Simulation summary

## alpha-alumina in R$\bar{3}$c, no. 167, $\mathrm{C_{Al}}$-$\mathrm{Zn_{Al}}$ complex, lowest-energy configuration for each charge state
HSE06 results
remark: the supercell may bias an open shell's anisotropy; its two charges lie on unlike sites or axes; not checked against measurements
(+1/0) charge transition level above the VBM at -1.5% hydrostatic volume change: 1.060 eV
(+1/0) charge transition level above the VBM at +1.5% hydrostatic volume change: 1.115 eV
Fermi level above E$_V$ at which the stable charge state changes between +1 and 0, with -2% biaxial strain in the (001) plane: 1.035 eV
Fermi level above E$_V$ at which the stable charge state changes between +1 and 0, with +2% biaxial strain in the (001) plane: 0.966 eV
(+1/0) charge transition level above the VBM at -1% strain under uniaxial stress along [100], most favorable defect orientation: 1.075 eV
(+1/0) charge transition level above the VBM at +1% strain under uniaxial stress along [100], most favorable defect orientation: 1.062 eV

## cubic scandium oxide in Ia$\bar{3}$, no. 206, $\mathrm{F_{O}}$-$\mathrm{F_{O}}$ complex, lowest-energy configuration for each charge state
HSE06 results
remark: the supercell may bias an open shell's anisotropy; not checked against measurements
(0/-1) charge transition level above the VBM at -1.5% hydrostatic volume change: 5.445 eV
(0/-1) charge transition level above the VBM at +1.5% hydrostatic volume change: 5.363 eV
defect level (0/-1) above E$_v$ with -2% biaxial strain in the (001) plane, in the energetically preferred orientation: 5.426 eV
defect level (0/-1) above E$_v$ with +2% biaxial strain in the (001) plane, in the energetically preferred orientation: 5.259 eV
(0/-1) charge transition level above the VBM at -1% strain under uniaxial stress along [110], most favorable defect orientation: 5.397 eV
(0/-1) charge transition level above the VBM at +1% strain under uniaxial stress along [110], most favorable defect orientation: 5.370 eV

## HfO2 in Pca21, Ti on Hf's site next to interstitial H, in its lowest form at each charge
HSE06 results
remark: the supercell may bias an open shell's anisotropy; not checked against measurements
(0/-2) charge transition level above the VBM at -1.5% hydrostatic volume change: 4.363 eV
(0/-2) charge transition level above the VBM at +1.5% hydrostatic volume change: 4.295 eV
Fermi level above E$_V$ at which the stable charge state changes between 0 and -2, with -2% biaxial strain in the (001) plane: 4.329 eV
Fermi level above E$_V$ at which the stable charge state changes between 0 and -2, with +2% biaxial strain in the (001) plane: 4.291 eV
CTL (0/-2) referenced to the valence band edge at -1% strain, uniaxial loading along [100]: 4.301 eV
CTL (0/-2) referenced to the valence band edge at +1% strain, uniaxial loading along [100]: 4.347 eV

## zircon-type hafnium silicate, $\mathrm{Co_{Hf}}$ defect, lowest-energy configuration for each charge state
HSE06 results
remark: the supercell may bias an open shell's anisotropy; not checked against measurements
(-1/-2) charge transition level above the VBM at -1.5% hydrostatic volume change: 2.653 eV
(-1/-2) charge transition level above the VBM at +1.5% hydrostatic volume change: 2.368 eV
Fermi level above E$_V$ at which the stable charge state changes between -1 and -2, with -2% biaxial strain in the (001) plane: 2.806 eV
Fermi level above E$_V$ at which the stable charge state changes between -1 and -2, with +2% biaxial strain in the (001) plane: 2.196 eV
(-1/-2) charge transition level above the VBM at -1% strain under uniaxial stress along [100], most favorable defect orientation: 2.595 eV
(-1/-2) charge transition level above the VBM at +1% strain under uniaxial stress along [100], most favorable defect orientation: 2.448 eV